DFT results

OFR2 run on CrMn2Si (space group P4/mmm), neutral Mn-on-Cr antisite, 32-atom cell finished: DOS near EF (about ±0.4 eV) = 0.704 states/eV per atom, spin polarisation near the Fermi level = 5.17 %, M_tot per cell = 1.792 Bohr magnetons, largest local magnetic moment (spin contribution) = 1.897 Bohr magnetons
GAM run on GaSrZn3 (space group I4mm), Al(Ga) defect, site fraction 1/5 finished: DOS near EF (about ±0.4 eV) = 0.482 states/eV per atom
r²SCAN+rVV10 run on PtS2Se2Ta (space group P3m1) finished: DOS near EF (about ±0.4 eV) = 0.293 states/eV per atom
PBEsol run on Bi3CaMg3 (space group R-3) finished: DOS near EF (about ±0.4 eV) = 0.498 states/eV per atom